Computed values

Crystal	Space group	System	Theory	Computed Eg [eV]
anti-K2NiF4-type Ca4Sb2O	-	-	evGW0@r2SCAN	2.13
SnSi3Ge6	Cm	sheared by +3.38% between the [010] and [100] axes	CAM-B3LYP	3.13
NaAsH2	Cm	-	r²SCAN	1.85
LaBa2AsO6	C2/m	-	DFT-LDA	3.77